Computed values

amorphous oxide of Ga and Zn in the atomic ratio 1:2, Ga atom (with a share of the trapped electrons; neighbours O at 1.88, 2.06, 2.07 and 2.12 Å; nearest metal Zn at 2.47 Å; 1.58 Å from the defect) at an O vacancy (charge 0; the missing O was bonded to 1 Ga and 2 Zn; nearest metals Zn at 1.3 Å, Ga at 1.6 Å, Zn at 2.2 Å, Zn at 3.4 Å and Ga at 3.4 Å) by r2SCAN ΔSCF (remark: not checked against measurements; a learned potential made the glass) => Ga 2p core-level binding energy shift relative to the Ga average in the defect-free film -0.23 eV
Al(CH3CH(CH2)CH3)3 adsorbed on Al/Ni-terminated NiAl(110) precovered with 1.2 iPr-amd per nm², 1.64 nm² cell, iPr-amd: N,N'-diisopropylacetamidinate by optB88-vdW//rev-vdW-DF2 (remark: the same calculation in rev-vdW-DF2 missed its lab check on clean surfaces; it may split as it lands; an adsorbed state may be short-lived; it binds differently on the clean surface) => ΔE_ads relative to the clean surface (positive = weaker adsorption) 0.51 eV
NiSi2 (space group Fm-3m), fluorite-type structure, in tension along [111], other stresses relaxed by RPBE (remark: past the first instability in r2SCAN) => true stress in tension at 27.5% strain 21.8 GPa, true stress in tension at 28.6% strain 21.9 GPa, true stress in tension at 30% strain 21.8 GPa, true stress in tension at 32.5% strain 20.9 GPa
reaction Co(cyclo[CCHCHCHCH])(Cp)* → Co(Cp)* + cyclo[CCHCHCHCH]* on Co/Si-terminated CoSi(100) by harmonic transition-state theory on optB88-vdW//rev-vdW-DF2 (remark: the same calculation in rev-vdW-DF2 missed its lab check on barriers; an adsorbate's ring lies on the surface, and has nearly left its metal) => log10 of the rate constant of the forward reaction in s⁻¹ at 200 °C 5.5, log10 of the rate constant of the forward reaction in s⁻¹ at 300 °C 6.9, log10 of the rate constant of the forward reaction in s⁻¹ at 400 °C 7.9
Co substituting for Al at the coincidence interface of RhAl(110) with O-terminated α-quartz SiO2(0001), one solute atom per 1.25 nm², matched at 10:6 surface cells, rotated by 0°, SiO2 strained by 0.9% and -1.1% by DFT (PBEsol) (remark: not checked against measurements; an idealized interface, with no sites tried inside the SiO2; the partner has distorted) => energy of the solute at its most stable segregation site minus that on a substitutional site in bulk RhAl 0.43 eV
zinc-blende aluminum arsenide (space group F-43m, No. 216), pair made of a hydrogen interstitial and a carbon dopant on an arsenic site, charge -2, C2v symmetry, local vibrational mode: the highest of 14, an asymmetric Al-H-Al stretch by r2SCAN meta-GGA => KE(defect H)/KE(mode) 0.99, angle between ⟨110⟩ and the displacement of the defect H atom 1 deg
AlCpCl adsorbed on Al-terminated D023-ZrAl3(110) by rev-vdW-DF2 => net Bader charge of the adsorbate -0.73 e, work function shift on adsorption at 1 adsorbate per 1.47 nm² -0.19 eV, harmonic ν_max of the adsorbate 3134 1/cm
reaction Al(CH3)2Cl* → Al(CH3)Cl* + CH3* on Al-terminated γ-TiAl(110) precovered with 8.8 CH3 per nm², surface cell area 1.37 nm² by RPBE//rev-vdW-DF2 (remark: the layer has a lower arrangement that the search missed; the barrier may be too high, as the path starts above the reactants' lowest state; the saddle has no imaginary mode on a rigid slab; the surface itself rearranges; counts from the reactant's rearranged layer; the top may be too high, as its layer is in a higher form than the reactant's; the search may have missed a lower arrangement of the layer; may include a further rebuilding of the surface; the layer is metastable; DFT didn't follow the whole path; it binds differently on the clean surface) => ΔΔE_TS (covered − clean, each vs. gas phase) 2.43 eV
CH3OH* → CH3* + OH* over Ir(111) precovered with acetylacetonate at 3.1 nm⁻², 1.61 nm² cell, acac: acetylacetonate by r2SCAN+rVV10//rev-vdW-DF2 (remark: the same calculation in rev-vdW-DF2 missed its lab check on clean surfaces' barriers; the layer has a lower arrangement that the search missed; the search may have missed a lower arrangement of the layer; only an estimate, as no saddle converged; it binds differently on the clean surface; the clean surface's cell may differ in width) => ΔΔE_TS (covered − clean, each vs. gas phase) -0.60 eV
formation of Mo(NH2)Br3* and HBr* from Mo(NH2)Br4* and H* on the (001) facet of β-Mo2N terminated by both molybdenum and nitrogen by optB88-vdW//rev-vdW-DF2 (remark: this method puts whole depositions too far uphill) => ΔEr (each adsorbed species calculated separately) 1.26 eV
gas-phase reaction CrO2Cl2 + HN(CH3)2 → CrO2(N(CH3)2)Cl + HCl by transition-state theory with Eckart tunneling on CCSD(T)//ωB97X-D3(BJ) (remark: the same calculation in ωB97M-V missed its lab check on rates; its basis overbinds saddles with such heavy atoms, so the barrier is probably too low) => log10 k at 100 °C (high-pressure limit, k in cm³ molecule⁻¹ s⁻¹) -17.9, log10 k at 200 °C (high-pressure limit, k in cm³ molecule⁻¹ s⁻¹) -17.2, log10 k at 300 °C (high-pressure limit, k in cm³ molecule⁻¹ s⁻¹) -16.7, log10 k at 400 °C (high-pressure limit, k in cm³ molecule⁻¹ s⁻¹) -16.3
SiO2 (amorphous, surface OH: 4.1 nm⁻²), band of the Si-O stretch of OH bonded to Si (the 3rd highest in wavenumber of 3 such; 2 modes per cell) at the reacting site after the step O-SiHCl2* + H2O → O-SiHCl(OH)* + HCl (earlier: SiHCl3 binds at O-H and loses Cl as HCl), cell area 1.5 nm² by DFT (PBEsol) (remark: not checked against measurements; one small patch, and a learned potential made the glass; the product may have lower forms) => IR intensity per cell with the field normal to the surface 48 km/mol